Simulation summary

SnO2, free-standing 2D crystal, +2% uniaxial strain in its plane, at right angles to a shortest lattice vector, other dimensions held / PBEsol / calculated minimum direct energy gap 3.252 eV